Simulation summary

crystal & case & method & remark & result \\
\hline
gaseous [ScPh3]2 & - & PBE0-D3(BJ) & - & shortest Sc-C distance, centre to ligand 2.193 Å; longest Sc–C coordination distance at the Sc center 2.634 Å; IAO atomic charge at the Sc center 1.26 e; Bader charge of the central Sc atom 1.89 e; intramolecular distance between the two central atoms 3.897 Å \\
gaseous ScCp2(OSiMe3) & - & PBE0-D3(BJ) & - & shortest Sc-C distance, centre to ligand 2.470 Å; longest Sc–C coordination distance at the Sc center 2.490 Å; distance from the central Sc to the ligand O atom 1.903 Å; IAO atomic charge at the Sc center 1.36 e; Bader charge of the central Sc atom 1.92 e \\
gaseous ScCp2⁻ & triplet, anion of: bis(cyclopentadienyl)scandium & ωB97X-D3(BJ) & a ground state's spin is unsure; more diffuse functions might bind the anion more; the ion is at best metastable & minimum center–ligand bond length r(Sc–C) 2.450 Å; longest Sc–C distance from the central atom to a ligand 2.528 Å; Cnt–Sc–Cnt angle (Cnt = cyclopentadienyl centroid) 141 degrees \\
gaseous ScCp2(tBu) & - & PBE0-D3(BJ) & - & shortest Sc-C distance, centre to ligand 2.263 Å; longest Sc–C coordination distance at the Sc center 2.494 Å; IAO atomic charge at the Sc center 1.24 e; Bader charge of the central Sc atom 1.78 e \\
gaseous ScMe3⁺ & doublet, cation of: trimethylscandium & ωB97X-D3(BJ) & - & minimum center–ligand bond length r(Sc–C) 2.096 Å; longest Sc–C distance from the central atom to a ligand 2.510 Å; smallest C–Sc–C bond angle 105 degrees; maximum C–Sc–C valence angle 107 degrees \\
gaseous ScCp2Et & - & PBE0-D3(BJ) & - & shortest Sc-C distance, centre to ligand 2.206 Å; longest Sc–C coordination distance at the Sc center 2.491 Å; IAO atomic charge at the Sc center 1.24 e; Bader charge of the central Sc atom 1.78 e \\
gaseous ScCp2H & - & PBE0-D3(BJ) & - & shortest Sc-C distance, centre to ligand 2.450 Å; longest Sc–C coordination distance at the Sc center 2.459 Å; distance from the central Sc to the ligand H atom 1.828 Å; IAO atomic charge at the Sc center 1.23 e; Bader charge of the central Sc atom 1.80 e \\
gaseous Sc(MeCp)3⁺ & doublet, cation of: tris(methylcyclopentadienyl)scandium & ωB97X-D3(BJ) & - & minimum center–ligand bond length r(Sc–C) 2.499 Å; longest Sc–C distance from the central atom to a ligand 2.532 Å; MeCp-Sc-MeCp angle 120 degrees \\